When a neutral vacant S site (site 2 of 4) in ordered In0.125Ga0.875Se0.5S0.5 in Pm (32-atom cell) is calculated with HSE06+D3(BJ), the calculated widest gap near the Fermi level is 0.857 eV and the calculated gap between filled and empty levels is 0.857 eV.

We ran HSE06 on CsGeBiBr6 in P312 and found that its calculated smallest direct gap is 3.548 eV.

When ZrGeO4 in C2/c is calculated with r2SCAN, the lattice constant a is 6.897 Å, the lattice constant b is 10.59 Å and the lattice constant c is 4.877 Å.

We ran PET-OMat-S (machine-learned potential) on Hf substituting for Cu in SrCuO2 in Cmcm (1 in 8) and found that its substitution energy is -5.58 eV.

When a neutral vacant Cs site in CsRb2Au3As2 in R-3m (32-atom cell) is calculated with PBEsol, the calculated widest gap near the Fermi level is 1.270 eV and the calculated gap between filled and empty levels is 0.000 eV.

We ran HISS on the (010) surface plane of Ga2Al2NP3 in Cm (3.7 Å film) and found that its ionization energy is 6.70 eV.

We ran MACE-MPA-0 (machine-learned potential) on a neutral vacant Ag site (site 1 of 2) in CrAg3S4 in I-42m (32-atom cell, from the pure elements) and found that its formation energy is 0.43 eV.

We ran r2SCAN on a neutral vacant Pd site (site 2 of 5) in Pd14InSb in P4/mmm (32-atom cell) (remark: doubtful: the average over energy may be far from the value at the Fermi level itself, and can even change the other way) and found that its density of states within about 0.4 eV of the Fermi level is 1.003 states/eV per atom.

We ran r2SCAN+D3(BJ)-ATM on the (100) surface of SrGaAlSe4 in P4/nbm (15.3 Å film) and found that its surface energy is 0.36 J/m2.

When a neutral Cu interstitial in ScAgP2O7 in C2 (33-atom cell, from the pure elements) is calculated with HSE06 (remark: doubtful: it includes the strain energy of another functional's geometry), the formation energy is 4.43 eV.

We ran r2SCAN on neutral interstitial O in Sr2LuWO6 in C2/m (30-atom cell, from the pure elements) and found that its formation energy is -3.16 eV.

We ran AM05 on a neutral S vacancy (next to 1 Hf, 1 Sn and 1 Zr) in HfZrSn2S8 in C2/m (24-atom cell, from the pure elements) (remark: doubtful: it includes the strain energy of another functional's geometry) and found that its formation energy is 1.36 eV.

When the (110) surface of Cs2TaF2Br4 in C2/m (18.3 Å film) is calculated with WC, the work function is 3.45 eV.

We ran PBEsol on the (11-20) surface plane of CrRh3 in P-6m2 (6.6 Å film) and found that its net magnetic moment is 0.09 μB/atom.

When HfZr5GaSb2 in Amm2 is calculated with PET-MAD-S 1.6 (machine-learned potential), the formation energy is -0.70 eV/atom.

When ordered Sb2S0.5Te2.5 in Cm is calculated with r2SCAN+D3(BJ) (remark: doubtful: the gap is so narrow that the bands may be inverted), the mean electron effective mass is 0.17 m_e.